Calculated properties

Calculations on the band of the Si-H stretch of SiH bonded to three Si (3 modes per cell) at the reacting site before the step Si-H* + Hf(NEt2)4 → Si-Hf(NEt2)3* + HNEt2 on Si(100)-(2×1), with one H on each dimer atom (1.2 nm² cell) with PBEsol yield an intensity-weighted mean harmonic frequency of 2096 1/cm.